Computed values

- Ti2MoFe (P4/mmm), (110) surface, 4.3 Å film: hybrid DFT (HSE06) (remark: doubtful: it includes the strain energy of another functional's geometry) surface energy 2.64 J/m2